Calculated properties

Within r²SCAN, Rh on the Al site in Al<sub>3</sub>YN<sub>4</sub> (Cm) (alloy with ordered site occupancy, 2a crystallographic site with 4 adjacent nitrogen atoms, 1.95 Å away on average) (remark: this charge state isn't settled) is found to have a minimum Rh–N interatomic distance in charge state 0 of 1.98 Å, a displacement of Rh from the lattice site in charge state 0 of 0.20 Å, a minimum Rh–N interatomic distance in charge state -1 of 2.11 Å, a displacement of Rh from the lattice site in charge state -1 of 0.11 Å, a minimum Rh–N interatomic distance in charge state -2 of 2.12 Å and a displacement of Rh from the lattice site in charge state -2 of 0.09 Å.